{"compound": "tetragonal Sc-Pt-Ag compound Sc2PtAg", "space_group": "#123", "method": "HSE12s", "mean atomic volume [Å3/atom]": 19.1}
{"compound": "orthorhombic indium gallium aluminum arsenide (In2Ga2AlAs5)", "space_group": "#44", "method": "r2SCAN+D3(BJ)-ATM", "mean atomic volume [Å3/atom]": 24.6}
{"compound": "trigonal vanadium molybdenum nitride (VMo3N4)", "space_group": "#164", "method": "DFT (PBEsol)", "mean atomic volume [Å3/atom]": 9.5}
{"compound": "monoclinic Zr3Se4TeS", "space_group": "#8", "method": "rVV10", "mean atomic volume [Å3/atom]": 26.7}
{"compound": "tetragonal Au2CuSbSe4", "space_group": "#121", "system": "under an applied pressure of 0.5 GPa", "method": "MACE-MPA-0 (machine-learned potential)", "mean atomic volume [Å3/atom]": 26.2}
{"compound": "orthorhombic WSi2C3", "space_group": "#44", "method": "DFT (PBEsol)", "mean atomic volume [Å3/atom]": 11.2}
{"compound": "Ti3ReNi2", "space_group": "P4/mmm", "method": "HISS", "mean atomic volume [Å3/atom]": 13.8}
{"compound": "Cd2AlPN4", "space_group": "Pmn21", "method": "DFT (PBEsol)", "mean atomic volume [Å3/atom]": 12.0}
{"compound": "hexagonal hafnium molybdenum carbide (HfMoC2)", "space_group": "#194", "method": "SG4", "mean atomic volume [Å3/atom]": 10.9}
{"compound": "Zr3NbCN3", "space_group": "Amm2", "method": "DFT (r2SCAN)", "mean atomic volume [Å3/atom]": 12.0}
{"compound": "tetragonal Ga4NAs2Sb", "space_group": "#121", "system": "under an applied pressure of 1.5 GPa", "method": "hybrid DFT (HSE06)", "mean atomic volume [Å3/atom]": 20.1}
{"compound": "hexagonal lanthanum iridium germanide (LaIr3Ge2)", "space_group": "#191", "method": "optB88-vdW", "mean atomic volume [Å3/atom]": 18.1}